First-principles data

| Compound | Symmetry | Method | Average Bader volume of Ba [Å³] | Average Bader volume of Ag [Å³] | Average Bader volume of Au [Å³] |
|---|---|---|---|---|---|
| AuAg2Ba2 | #38 | DFT (r2SCAN) | 29.2 | 32.6 | 31.9 |